Simulation summary

When ordered CrGeS₀.₅Te₁.₅ [R3m] is calculated with SevenNet-0 (machine-learned potential) (remark: doubtful: it relaxed to a cell whose proportions differ from the given one's by over 8%), the average volume per atom is 23.2 A^3/atom.